Computed values

Q: What does AM05 give for Ru2NiAl3 in No. 123?
A: The atomic volume is 12.7 Å³ per atom.

Task: estimate the revTPSS result for Na3TeF in No. 221 (biaxial ε∥ = +0.5%, (001) plane).
Answer: calculated bandgap 2.47 eV

Task: estimate the PBEsol result for Nb3Ru5Co4 in No. 47.
Answer: density of states within about 0.4 eV of the Fermi energy 1.062 states/eV per atom, GH 135.7 GPa, Young's modulus (Voigt–Reuss–Hill average) 350.3 GPa, VRH Poisson's ratio 0.291, longitudinal wave speed cL in a polycrystal 6.539 km/s and transverse elastic wave velocity in the polycrystal 3.552 km/s

Q: What does PET-OMAD-S (machine-learned potential) give for Ta3MoN2 in No. 164 (P-3m1-type order, 25% pairs of dissimilar atoms)?
A: The GH is 94.60 GPa, the Young's modulus (Voigt–Reuss–Hill average) is 254.4 GPa, the highest Gamma-point phonon wavenumber of the calculated cell is 585.6 1/cm, the energy relative to the P3m1 ordering is 0.003 meV/atom, the VRH Poisson's ratio is 0.345 and the longitudinal wave speed cL in a polycrystal is 5.266 km/s.

Q: What does MACE-MPA-0 (machine-learned potential) give for CrNb3C2N2 in No. 156 (remark: without LO-TO splitting)?
A: The highest-frequency Γ mode without LO–TO splitting is 554 1/cm.

Task: estimate the r2SCAN result for Ta5NbC2As2 in No. 38 (remark: doubtful).
Answer: density of states within about 0.2 eV of the Fermi energy 0.449 states/eV per atom

Task: estimate the LDA result for Cd6S2Se3Te in No. 8.
Answer: GH 16.12 GPa, Young's modulus (Voigt–Reuss–Hill average) 44.12 GPa, VRH Poisson's ratio 0.368, longitudinal wave speed cL in a polycrystal 3.725 km/s and transverse elastic wave velocity in the polycrystal 1.701 km/s

Q: What does HSE06 give for CdHg3Mg4S2Se6 in No. 8?
A: The calculated minimum direct energy gap is 1.204 eV.

Task: estimate the r2SCAN result for Ir3Si in No. 140 (biaxial ε∥ = -2%, (110) plane).
Answer: unit cell dimension a 5.250 angstrom, cell parameter along the c axis 7.834 angstrom, calculated density 18.62 g/cm³, average nearest-neighbor distance 2.449 angstrom, smallest first-neighbour distance of iridium 2.388 angstrom and d_max from Ir to its first coordination shell 3.095 angstrom
Measurements on unstrained Ir3Si (SeTl type, I4/mcm) find a = 5.222, c = 7.934 Å and a density of 18.52 g/cm³.

Q: What does r2SCAN give for Sc5RhAu4 in No. 123 (at the lattice parameters of Sc5RhPd4)?
A: The calculated bandgap is 0.00 eV.

Task: estimate the r2SCAN result for NaYIn2I6 in R3.
Answer: atomic volume 43.1 Å³ per atom

Task: estimate the PET-OMAD-S (machine-learned potential) result for In8AlGaAs10 in No. 8.
Answer: E_form -0.22 eV/atom

Task: estimate the PBEsol result for La2Ti2HfZrPt4 in No. 21 (at the lattice parameters of La2Sc2HfZrPt4).
Answer: density of states within about 0.2 eV of the Fermi energy 0.820 states/eV per atom, GH 36.27 GPa, Young's modulus (Voigt–Reuss–Hill average) 97.57 GPa, VRH Poisson's ratio 0.345, longitudinal wave speed cL in a polycrystal 3.810 km/s and transverse elastic wave velocity in the polycrystal 1.854 km/s

Task: estimate the PET-OMat-S (machine-learned potential) result for Zr3Ni4Ge4 in Immm.
Answer: atomic volume 15.2 Å³ per atom

Task: estimate the HSE06@PBE result for Ga7AlN8 in No. 8 (P = 8 GPa).
Answer: calculated bandgap 3.72 eV

Q: What does PBEsol give for Bi2PbO5 in No. 36 (at the lattice parameters of Bi2GeO5)?
A: The absorption edge at α = 10 μm⁻¹ is 1.871 eV, the reflectance (589 nm) is 27.34 %, the n at 589 nm is 2.953, the imaginary part of the refractive index at 589 nm is 0.794, the n at 193 nm is 2.301 and the imaginary part of the refractive index at 193 nm is 1.987.

Task: estimate the MVS result for Sc4CoZnAlGa in No. 160.
Answer: net magnetization 0.08 Bohr magnetons per atom

Q: What does HSE06+D3 give for InAlSe3 in No. 36 (biaxial ε∥ = -1.5%, (010) plane)?
A: The calculated minimum direct energy gap is 2.248 eV, the strain-induced change in total energy is 4.470 meV/atom and the mean in-plane stress (negative in compression) is -1.805 GPa.

Task: estimate the vdW-DF-cx result for GeZrO3 in R3m (remark: without LO-TO splitting).
Answer: highest-frequency Γ mode without LO–TO splitting 635 1/cm

Q: What does N12 give for Ru2PdNiSiGe3 in No. 8 (remark: doubtful: it includes the strain energy of another functional's geometry)?
A: The E_form is -0.50 eV/atom.

Q: What does PET-OMat-S (machine-learned potential) give for Au2GeS3 in No. 44?
A: The atomic volume is 22.6 Å³ per atom.

Task: estimate the PET-OMAD-S (machine-learned potential) result for CdGaPTe in No. 160.
Answer: GH 22.89 GPa, Young's modulus (Voigt–Reuss–Hill average) 60.14 GPa, C11 80.88 GPa, C12 32.32 GPa, C13 37.45 GPa and C33 116.6 GPa

Q: What does PET-OMat-S+D3(BJ) (machine-learned potential) give for CsNa2VSe4 in No. 121?
A: The C44 is 8.70 GPa, the VRH Poisson's ratio is 0.325, the longitudinal wave speed cL in a polycrystal is 2.996 km/s, the transverse elastic wave velocity in the polycrystal is 1.526 km/s and the θD from elastic constants is 162.6 K.

Task: estimate the TM result for Cs3RhF6 in Fm-3m (remark: doubtful: it includes the strain energy of another functional's geometry).
Answer: energy relative to the C2/m phase 3.40 meV/atom